Simulation summary

Q: What does rVV10 give for TiSn3SSe7 [P3m1]?
A: The cell volume per atom is 25.6 Å3/atom.

Q: What does PET-MAD-S 1.6 (machine-learned potential) give for Hf3Zr3CoBi2 [P-62m] (+1% biaxial strain in the (0001) plane)?
A: The cell volume per atom is 22.0 Å3/atom.